First-principles data

Q: What does r²SCAN give for t-HfO2:Gd (P42/nmc) with 6.25% Gd on the cation sublattice and 1.56% charge-compensating V_O on the O sublattice (clamped to the polar phase's (001) plane at -1% biaxial strain, in its own lowest orientation, one quasi-random Hf30Gd2O63 cell) (remark: not checked against measurements; the tetragonal cell is distorted, and is tetragonal only on average)?
A: The middle edge of the pseudocubic cell is 5.132 Å.